Computed values

tetragonal ordered Cd0.5Zn0.5O (space group P-4m2) by revTPSS (remark: doubtful: it includes the strain energy of another functional's geometry) → formation energy -1.1 eV per atom